DFT results

HfZr3O8 (space group Immm), (001) surface, 3.5 Å film by MACE-MPA-0 (machine-learned potential) → surface energy per unit area 1.6 J/m^2
AgInTe2 (11-20) (space group R3m, #160), 9.3 Å film by WC → surface energy per unit area 0.2 J/m^2
M'-YTaO4 (010) (space group P2/c, #13), 16.3 Å film by SevenNet-0 (machine-learned potential) → surface energy per unit area 0.6 J/m^2
CoAl6 (100) (space group C2/m, #12), 12.9 Å film by MACE-MPA-0 (machine-learned potential) → surface energy per unit area 0.8 J/m^2
Ti2HfCN2 (space group Immm), (010) surface, 8.8 Å film by r2SCAN+rVV10 (remark: doubtful: it includes the strain energy of another functional's geometry) → surface energy per unit area 1.8 J/m^2
α-HGaO2 (010) (space group Pnma, #62), 4.5 Å film by MACE-MPA-0 (machine-learned potential) → surface energy per unit area 1.0 J/m^2
CdZnS2 (space group P3m1), (11-20) surface, 3.9 Å film by RPBE (remark: doubtful: it includes the strain energy of another functional's geometry) → surface energy per unit area 0.2 J/m^2
Ni (111), 6.0 Å film by WC (remark: doubtful: it includes the strain energy of another functional's geometry) → surface energy per unit area 2.3 J/m^2 [measured: Ni (Fm-3m): mean surface energy = 1.82 J/m²]
IrNiSi2 (space group Pmm2), (110) surface, 8.9 Å film by DFT-PBEsol → surface energy per unit area 1.3 J/m^2
ordered In0.5Ga0.5Sb (11-20) (space group P3m1, #156), 6.8 Å film by PET-OMAD-S+D3(BJ) (machine-learned potential) → surface energy per unit area 0.6 J/m^2
GaAlAsSb (space group R3m), (11-20) surface, 6.3 Å film by PET-MAD-S 1.6 (machine-learned potential) → surface energy per unit area 0.7 J/m^2
Pb2SSe (space group R-3m), (11-20) surface, 4.2 Å film by DFT-r2SCAN (remark: doubtful: it includes the strain energy of another functional's geometry) → surface energy per unit area 0.2 J/m^2
ZnAl3C3 (11-20) (space group R3m, #160), 6.8 Å film by DFT (LDA) (remark: doubtful: it includes the strain energy of another functional's geometry) → surface energy per unit area 2.0 J/m^2
Sc2CS (11-20) (space group P3m1, #156), 5.7 Å film by WC (remark: doubtful: it includes the strain energy of another functional's geometry) → surface energy per unit area 1.0 J/m^2
B2 RbI (110), 18.5 Å film by PBEsol+D3 → surface energy per unit area 0.3 J/m^2
MgTiCu2 (110) (space group P4/mmm, #123), 4.4 Å film by DFT-PBE → surface energy per unit area 1.3 J/m^2
Cu4TiS4 (001) (space group I-42m, #121), 10.5 Å film by MACE-MPA-0 (machine-learned potential) → surface energy per unit area 0.3 J/m^2
Ga5P2As2Sb (010) (space group Cm, #8), 6.0 Å film by DFT-PBEsol → surface energy per unit area 0.7 J/m^2
V2MoRu (110) (space group Fm-3m, #225), 4.2 Å film by PET-OMat-S (machine-learned potential) → surface energy per unit area 2.6 J/m^2
InGaAsSb (11-20) (space group R3m, #160), 4.4 Å film by DFT (LDA) (remark: doubtful: it includes the strain energy of another functional's geometry) → surface energy per unit area 0.6 J/m^2
WMo (space group P21/m), (001) surface, 5.2 Å film by DFT (LDA) (remark: doubtful: it includes the strain energy of another functional's geometry) → surface energy per unit area 3.4 J/m^2
ordered Ta0.5Nb0.5N (110) (space group Cmc21, #36), 12.3 Å film by DFT-PBEsol → surface energy per unit area 3.2 J/m^2
4H-Cu (space group P63/mmc), (0001) surface, 14.5 Å film by RPBE (remark: doubtful: it includes the strain energy of another functional's geometry) → surface energy per unit area 1.1 J/m^2 [measured: Cu (fcc, Fm-3m): mean surface energy = 1.7 J/m²]
TiNbC2 (11-20) (space group R-3m, #166), 9.3 Å film by MACE-MPA-0 (machine-learned potential) → surface energy per unit area 2.9 J/m^2
hcp Pb (0001) (space group P63/mmc, #194), 17.5 Å film by MEAM (force field) → surface energy per unit area 0.4 J/m^2 [measured: Pb (Fm-3m): mean surface energy = 0.62 J/m² (high temperature, printed temperature unit doubtful)]
thortveitite-type In2Ge2O7 (110), 5.3 Å film by DFT (LDA) (remark: doubtful: it includes the strain energy of another functional's geometry) → surface energy per unit area 1.3 J/m^2
Cu4OS (110) (space group P-43m, #215), 9.6 Å film by PBE+U+D3(BJ) (remark: doubtful: it includes the strain energy of another functional's geometry) → surface energy per unit area 0.7 J/m^2
Heusler ScCu2In (110), 8.9 Å film by DFT-PBEsol → surface energy per unit area 1.5 J/m^2
NiAl2 (space group P21/m), (010) surface, 5.6 Å film by DFT-PBE → surface energy per unit area 1.1 J/m^2
MgCdZn3Se5 (100) (space group Imm2, #44), 8.2 Å film by BLYP (remark: doubtful: it includes the strain energy of another functional's geometry) → surface energy per unit area 0.3 J/m^2
alpha-Ga2O3 (space group R-3c), (0001) surface, 9.0 Å film by PBEsol+D3 (remark: doubtful: it includes the strain energy of another functional's geometry) → surface energy per unit area 1.7 J/m^2
rock-salt CdS (space group Fm-3m), (001) surface, 10.8 Å film by DFT-PBE (remark: doubtful: it includes the strain energy of another functional's geometry) → surface energy per unit area 0.2 J/m^2